DFT-r2SCAN run on cubic Cs₂GeF₆ in Fm3̄m finished: electronic permittivity = 2.01, lowest optical vibration at Γ = 64 cm⁻¹, highest vibration at Γ, with the longitudinal shift = 618 cm⁻¹